TlGa2 (No. 139) by r2SCAN -> volume 22.8 Å³ per atom
Ti3S (No. 182) by mBEEF -> volume 16.8 Å³ per atom
YNiSi (I41md) by r2SCAN -> volume 18.0 Å³ per atom
WCo4Ga3 (No. 123) by WC -> volume 11.9 Å³ per atom
Y5P4S (No. 71) by HSE06 -> volume 22.4 Å³ per atom
Na3Ba3P2Bi (No. 189), at a pressure of 3 GPa by WC -> volume 27.9 Å³ per atom
MoTaS4 (No. 187), -1.5% uniaxial strain parallel to [0001] by rev-vdW-DF2 -> volume 18.3 Å³ per atom
CaLaInSn (No. 38) by HSE06 -> volume 31.8 Å³ per atom